Calculated properties

Cs2SnSb2 [C2/c], Si-on-Sb substitution, substituted fraction x = 1/12
functional: r²SCAN
computed largest gap near EF: 0.604 eV
computed energy gap between occupied and unoccupied states: 0.604 eV

Li2SrAsH [Cmcm], neutral H vacancy, 40-atom cell
functional: HSE06
computed largest gap near EF: 1.182 eV
computed energy gap between occupied and unoccupied states: 1.182 eV
net spin magnetic moment per cell: 1 μB
largest on-site spin moment: 0.059 μB

W3MoGe2Si6 [C2/m], As substituting for Si (next to 3 Mo, 5 Si and 2 W), 1 in 18
functional: r2SCAN+D3(BJ)-ATM
substitutional energy: 1.13 eV

Na4Li4HfSnO8 [P-1]
functional: MACE-MPA-0 (machine-learned potential)
bulk elastic modulus: 62 GPa

Tl3SbAs2Te6 [C2/m]
functional: r²SCAN
conduction-band effective mass: 0.11 m_0

Y6Rh5Cu [Cmmm], (010) surface, 14.3 Å film
functional: HISS
near-Fermi-level density of states (DOS, window half-width ≈ 0.2 eV): 0.519 states/eV per atom

RuPt5Pd4 [P4/mmm], (101) surface, 10.8 Å film
functional: r²SCAN
remark: doubtful
near-Fermi-level density of states (DOS, window half-width ≈ 0.2 eV): 1.642 states/eV per atom

Co2ZrSi2 [I4/mmm], Ir-on-Co substitution, 10% Ir doping
functional: GGA-PBEsol
near-Fermi-level density of states (DOS, window half-width ≈ 0.4 eV): 0.547 states/eV per atom